{"formula": "bismuth sulfide", "case": "nanosheet", "xc": "GGA-PBEsol", "softest optical mode frequency at q = 0 (negative if unstable) [cm⁻¹]": 42.36}
{"formula": "CdZn₂As₂", "sg": "No. 111", "xc": "SevenNet-0 (machine-learned potential)", "softest optical mode frequency at q = 0 (negative if unstable) [cm⁻¹]": -73.25}
{"formula": "ordered PbS₀.₅Se₀.₅", "sg": "No. 166", "case": "at 4.5 GPa", "xc": "GGA-PBEsol", "softest optical mode frequency at q = 0 (negative if unstable) [cm⁻¹]": 64.99}
{"formula": "beta-copper gallium oxide", "case": "biaxially strained by -1.5% in the (100) plane", "xc": "GGA-PBEsol", "softest optical mode frequency at q = 0 (negative if unstable) [cm⁻¹]": 53.01}